DFT results

We ran r2SCAN + transition-state theory with a kT/h prefactor on an O_3≡Si• defect near the SiO2/Si(001) interface (model 2) (2.6 Å into the amorphous SiO2 from interface 1, total charge 0, reaction: Si-H + NH3 → Si-NH2 + H2) (remark: one path at one site in one model; not checked against measurements) and found that its log10 of the zero-point-corrected forward rate per second (at 125 °C) is -12.5, its log10 of the zero-point-corrected forward rate per second (at 400 °C) is -1.9, its log10 of the zero-point-corrected reverse rate per second (at 125 °C) is -17.8 and its log10 of the zero-point-corrected reverse rate per second (at 400 °C) is -5.0.
We ran r2SCAN meta-GGA on a Sn_Si center in 4H-SiC (4H polytype, hexagonal (h) Si site, neutral) and found that its displacement of Sn from the lattice site is 0.01 Å.